Computed values

- orthorhombic BaSrCuO3 (Pmmm, no. 47), 1 + 1 superlattice: r²SCAN+rVV10 DOS within ~0.4 eV of EF 0.129 states/eV per atom, spin polarisation in the vicinity of the Fermi level 15.60 %
- Zn2GaMg (C2/m): hybrid DFT (HSE06) DOS within ~0.4 eV of EF 0.278 states/eV per atom
- orthorhombic BaAg2Pd (Cmcm, no. 63): DFT (r2SCAN) DOS within ~0.4 eV of EF 0.369 states/eV per atom
- Cu3Au-type MnNi3: hybrid DFT (HSE06) DOS within ~0.4 eV of EF 0.300 states/eV per atom, spin polarisation in the vicinity of the Fermi level -29.45 %, largest single-site spin moment (m_max) 3.840 μB; vs experiment: ordered moment = 3.18 μB (powder, for Mn, ordered, W = 0.905, neutron diffraction)
- orthorhombic Hf2ZrScNb4 (Cmm2, no. 35), 1 + 1 superlattice: SCAN DOS within ~0.4 eV of EF 1.418 states/eV per atom
- tetragonal BaAg2Ge2 (I4/mmm, no. 139): DFT (PBEsol) DOS within ~0.4 eV of EF 0.366 states/eV per atom
- CoNiIr4Si4 (P-3m1), 1 + 1 superlattice: AM05 DOS within ~0.4 eV of EF 0.365 states/eV per atom
- monoclinic CuNiZn2Ge (P2/c, no. 13), 2 + 2 superlattice: HSE12s DOS within ~0.4 eV of EF 0.206 states/eV per atom
- trigonal NbMoNi6 (P-3m1, no. 164), 2 + 2 superlattice: DFT (r2SCAN) DOS within ~0.4 eV of EF 0.752 states/eV per atom
- orthorhombic Hf2Zr2FeCoNi2 (Amm2, no. 38), 2 + 2 superlattice: DFT (r2SCAN) DOS within ~0.4 eV of EF 0.798 states/eV per atom
- tetragonal Sr2Zn2In4SnPb (P4mm, no. 99), 1 + 1 superlattice: DFT (PBEsol) (remark: doubtful: the k-mesh, or the interpolation on it, may be too coarse) DOS within ~0.4 eV of EF 0.327 states/eV per atom
- cubic PtCu3 (Pm-3m, no. 221): DFT (r2SCAN) DOS within ~0.4 eV of EF 0.424 states/eV per atom
- In (I4/mmm): WC DOS within ~0.4 eV of EF 0.456 states/eV per atom, elastic constant C11 44.69 GPa, elastic constant C12 46.99 GPa, elastic constant C13 43.47 GPa, elastic constant C33 41.32 GPa, elastic constant C44 8.54 GPa; vs experiment: C11 = 45.4 GPa (body-centered tetragonal, single crystal, 298 K, adiabatic), C12 = 39.5 GPa (single crystal, 293 K), C13 = 40.5 GPa (single crystal, 293 K), C33 = 45.15 GPa (tetragonal, single crystal, 300 K, adiabatic), C44 = 6.51 GPa (tetragonal, single crystal)
- rhombohedral Cu5Sn (R32, no. 155): LAK DOS within ~0.4 eV of EF 0.275 states/eV per atom
- orthorhombic W2SiGe3 (Amm2, no. 38): DFT (r2SCAN) DOS within ~0.4 eV of EF 0.191 states/eV per atom, GH 168.3 GPa, Young's modulus E in the Hill approximation 394.4 GPa, Poisson's ratio (Voigt–Reuss–Hill average) 0.172, longitudinal sound velocity vl (polycrystalline) 6.050 km/s, vt (polycrystal) 3.809 km/s
- Zr3SiC (Cmcm): DFT (PBEsol) DOS within ~0.4 eV of EF 0.653 states/eV per atom
- orthorhombic V4W2MnFe (Pmm2, no. 25): DFT (r2SCAN) (remark: doubtful: the cells may be in different spin or electronic states, so their differences needn't come from the stated change) DOS within ~0.4 eV of EF 0.663 states/eV per atom
- monoclinic Y2Hf4C3N3 (P2/c, no. 13), 2 + 2 superlattice: DFT (PBEsol) DOS within ~0.4 eV of EF 0.143 states/eV per atom
- hexagonal Ti6HfAl (P-6m2, no. 187), 1 + 1 superlattice: vdW-DF3-opt1 DOS within ~0.4 eV of EF 1.168 states/eV per atom
- tetragonal FeCo2Pt2Pd3 (P4/nmm, no. 129), 2 + 2 superlattice: DFT (PBEsol) DOS within ~0.4 eV of EF 1.075 states/eV per atom, spin polarisation in the vicinity of the Fermi level -32.34 %, largest single-site spin moment (m_max) 2.950 μB
- monoclinic NaLiTiCrSe4 (P2/m, no. 10), 1 + 1 superlattice: LAK DOS within ~0.4 eV of EF 0.318 states/eV per atom, spin polarisation in the vicinity of the Fermi level 98.82 %, largest single-site spin moment (m_max) 3.230 μB
- monoclinic AlGa (C2/m, no. 12), 4 + 4 superlattice: DFT (PBEsol) DOS within ~0.4 eV of EF 0.367 states/eV per atom
- tetragonal ScZrN2 (P4/mmm, no. 123): DFT (r2SCAN) DOS within ~0.4 eV of EF 0.220 states/eV per atom
- tetragonal YbNi2As2 (I4/mmm, no. 139): DFT (r2SCAN) (remark: doubtful: the average over energy may be far from the value at the Fermi level itself, and can even change the other way) DOS within ~0.4 eV of EF 2.043 states/eV per atom
- cubic LiRuNiGa (F-43m, no. 216): DFT (PBEsol) DOS within ~0.4 eV of EF 0.963 states/eV per atom
- tetragonal LaNiSiN (P4/nmm, no. 129): DFT (r2SCAN) DOS within ~0.4 eV of EF 0.434 states/eV per atom
- orthorhombic Sc6SiGeS4 (Pmmm, no. 47), 1 + 1 superlattice: DFT (r2SCAN) DOS within ~0.4 eV of EF 0.307 states/eV per atom
- BaAu2AlGa (P21/m), 2 + 2 superlattice: OFR2 (remark: doubtful: differences from other cells or methods may come from unequal k-meshes, smearings or other settings) DOS within ~0.4 eV of EF 0.526 states/eV per atom
- MnPd4Ni3 (I4/mmm): DFT (r2SCAN) DOS within ~0.4 eV of EF 0.876 states/eV per atom, spin polarisation in the vicinity of the Fermi level -64.45 %, largest single-site spin moment (m_max) 3.948 μB
- rhombohedral Mg2PdCu3 (R-3m, no. 166): DFT (r2SCAN) DOS within ~0.4 eV of EF 0.320 states/eV per atom
- monoclinic CrWB8 (P2/m, no. 10), 1 + 1 superlattice: DFT (r2SCAN) DOS within ~0.4 eV of EF 0.119 states/eV per atom
- Pd4Al3Ga3 (P2/c), 2 + 2 superlattice: DFT (r2SCAN) (remark: doubtful) DOS within ~0.4 eV of EF 0.248 states/eV per atom